{"compound": "wurtzite AlN", "system": "Al-site Zr next to an Al vacancy defect, charge -1, spin 1/2, about C1 symmetry, nucleus: Al with 4 N at 1.86 to 1.89 Å, 1.89 Å from the atom with the most spin", "method": "DFT-HSE06", "remark": "the sign means little, as η is near 1", "aluminum-27 nuclear quadrupole coupling eQV_zz/h [MHz]": -4.37, "electric field gradient asymmetry parameter": 0.98}